Computed values

With r2SCAN+rVV10 on r2SCAN geometries, we obtain for cleavage through a sheet of Te on Ir sites in the (111) plane of Ir in Fm-3m (3.91 Te per nm² or 1 per 4 primitive cells of the plane, neutral cell, cut between atomic planes 2.22 Å apart) (remark: the same calculation in r2SCAN missed its lab check) a change in relaxed ideal work of fracture per Te atom (energy at the new surface minus that in the bulk, negative if embrittling) of -3.36 eV and a relative shift of the relaxed separation work from the pure-crystal value of -35.7 %.

With r2SCAN+rVV10 on r2SCAN geometries, we obtain for cleavage through a sheet of Te on Ru sites in the (0001) plane of Ru in P63/mmc (3.95 Te per nm² or 1 per 4 primitive cells of the plane, neutral cell, cut between atomic planes 2.13 Å apart) (remark: the same calculation in r2SCAN missed its lab check) a change in relaxed ideal work of fracture per Te atom (energy at the new surface minus that in the bulk, negative if embrittling) of -2.97 eV and a relative shift of the relaxed separation work from the pure-crystal value of -28.8 %.